When the Ta-W compound Ta$_3$W$_5$ (space group Im-3m) is calculated with PET-MAD-S 1.6 (machine-learned potential), the formation energy is -0.08 eV/atom.

We ran LDA on VMoGe$_4$ (vanadium molybdenum germanide) (space group C2/m) and found that its density of states within about 0.2 eV of the Fermi level is 0.409 states/eV per atom.

We ran HSE06 on ordered Ga$_{0.6}$Al$_{0.4}$P$_{0.4}$Sb$_{0.6}$ (space group R3m) (+1% biaxial (0001) strain at constant perpendicular cell length) and found that its calculated band gap is 0.81 eV.

When Y$_2$N (yttrium nitride) (space group I4$_1$/amd) is calculated with r2SCAN, the lowest optical phonon at the zone centre (negative if imaginary) is 129.9 cm⁻¹.

We ran PBEsol on ordered KNaSe$_{0.5}$Te$_{0.5}$ (space group P4mm) and found that its shear modulus (Hill average) is 10.95 GPa, its Young's modulus (Hill average) is 27.73 GPa, its elastic constant C11 is 36.93 GPa, its elastic constant C12 is 6.27 GPa and its elastic constant C13 is 14.60 GPa.

We ran LDA on SnGe (space group F-43m) (-0.75% biaxial strain in the (110) plane) and found that its volume is 27.4 Å³/atom.

When Na2InAsI6 (space group R3) is calculated with r2SCAN (remark: without LO-TO splitting), the highest zone-center phonon is 154 cm-1.

We ran HSE06 on the La-Pt-Pd compound La$_2$PtPd (space group Fm-3m) (remark: doubtful: it includes the strain energy of another functional's geometry) and found that its formation energy is -1.05 eV/atom.